Calculated properties

Compound  Space group  Method  Site moments (Pa) [μB]
Cl8 Li2 Pa1 Sr1  Cmmm  r²SCAN+rVV10  0.92